DFT-PBE gives μ-Nb$_6$Fe$_7$ ((0001) biaxial strain, ε = -1%) a net spin moment of 0.62 Bohr magnetons per atom.
PBE+D3(BJ) gives Al1 B1 N1 P1 in P$\bar{6}$m2 ((0001) biaxial strain, ε = -0.8%) a lowest ω$_{opt}$(Γ) (< 0 if imaginary) of 52.51 cm-1.
Measurements on unstrained SiC (3C, F-43m) find a smallest direct gap of 5.8 eV (X5v-X1c critical point transition, assigned with band calculation, reflectivity). WC predicts that 2H-silicon carbide in P6$_3$mc (under uniaxial strain of +0.5% in the [0001] direction) has a calculated minimum direct energy gap of 3.888 eV.
DFT-PBE gives Cd6 S3 Se2 Te1 in P31m (under uniaxial strain of -1.5% in the [1$\bar{1}$00] direction) a cell length a of 7.441 Å, a c of 7.117 Å, a ρ of 5.085 g/cc, an average nearest-neighbor distance of 2.611 Å, a minimum first-shell coordination distance d$_{min}$ of Cd of 2.569 Å and a longest center-to-vertex distance in the Cd coordination polyhedron of 2.845 Å.
Stillinger-Weber (force field) gives Cd4 Hg2 Se5 Te1 in P3m1 a stiffness matrix element C44 of 22.47 GPa, a Poisson's ratio ν$_H$ in the Hill approximation of 0.291, an aggregate compressional wave velocity V$_P$ of 3.530 km s⁻¹, a speed of sound (shear waves, polycrystal) of 1.917 km s⁻¹ and a θ$_D$ from the mean sound velocity of 207.9 K.
MACE-MPA-0 (machine-learned potential) predicts that B1 C1 Ca1 Ge1 in P4/nmm has a mean atomic volume of 15.0 Å³/atom.
HSE06@PBE gives a 2D form of arsenic triselenide (uniaxially strained by -1.6% along a shortest lattice vector) an EA of 3.49 eV.
DFT-HSE06 predicts that Cr2 Mo1 Si6 in C222 has a calculated band gap E$_g$ of 0.98 eV.
DFT (LDA) gives marcasite iron disulfide in Pnnm ((001) biaxial strain, ε = +3%) a m$_h$* (harmonic average over directions) of 0.754 m0, an energy difference ΔE with respect to the unstrained lattice of 25.88 meV atom⁻¹ and an average in-plane stress (tensile positive) of 10.61 GPa.
DFT-PBEsol gives gamma-germanium nitride ((001) biaxial strain, ε = +1.5%) a calculated minimum direct energy gap of 1.857 eV.
DFT-PBEsol predicts that S4 Sn1 Zr1 in P$\bar{4}$m2 (with the lattice vectors of ZrSnSe$_4$) has an average nearest-neighbor distance of 2.594 Å and a S-site bond length averaged over the 2 nearest neighbours of 2.594 Å.
DFT-PBEsol predicts that α-MnTe in P63/mmc (-3% biaxial strain in the (0001) plane, other dimensions held) has a net spin moment of 0.00 Bohr magnetons per atom.
DFT-PBEsol predicts that Nb1 O6 Pb2 Sc1 in Pmm2 ((010) biaxial strain, ε = -3%) has a m$_h$* (harmonic average over directions) of 0.462 m0, an energy difference ΔE with respect to the unstrained lattice of 20.28 meV atom⁻¹ and an average in-plane stress (tensile positive) of -8.256 GPa.
DFT-r2SCAN predicts that macedonite (lead titanate) has a m$_h$* (harmonic average over directions) of 0.521 m0.
DFT-PBE predicts that Al1 Co2 Ti1 in P4/mmm ((001) biaxial strain, ε = -1%) has a cell length a of 2.916 Å, a c of 5.817 Å, a ρ of 6.469 g/cc, an average nearest-neighbor distance of 2.522 Å, a minimum first-shell coordination distance d$_{min}$ of Al of 2.526 Å and a longest center-to-vertex distance in the Al coordination polyhedron of 2.526 Å.
DFT-HSE06 gives Ba1 O6 Pb1 Zr2 in Pmm2 a calculated band gap E$_g$ of 4.78 eV.